r2SCAN molecular dynamics run on bare TiN(100), one impact of a neutral 25 eV H atom, incident along the normal, aimed at a point 0.1 Å from the highest Ti atom, on a line that passes 0.10 Å from Ti 0.2 Å below the top and 0.10 Å from N 2.2 Å below the top, slab at 0 K, depths below the host's highest atom, negative above it (remark: the pseudopotentials make the closest collision's repulsion too high; one trajectory, not a mean; leaves out the loss to the electrons, which may be larger) finished: kinetic energy of the slab (at 5.5 fs) = 1.63 eV, kinetic energy of the slab (at 6.4 fs) = 1.54 eV, kinetic energy of the slab (at 48.1 fs) = 0.97 eV
PBE0-D3(BJ)/SMD//B3LYP-D4 run on aqueous cleavage of the Ge-Ge bond of Ge(GeH3)(OH)2-GeH3 (a cluster model of germanium) by HF with HCl, associative route in 1 M pre-associated etchant with 3 extra explicit solvent waters (remark: this method missed its lab check) finished: Gibbs energy of the reactant complex relative to the separated reactants (25 °C) = -2.2 kJ/mol